Calculated properties

Formula; Symmetry; System; Method; Density [g/cm³]; Cohesive energy [eV/atom]; States at Fermi level [per eV per atom]
Hf3OTe2; Immm; no spin; r²SCAN+rVV10; 10.36; 5.81; 0.42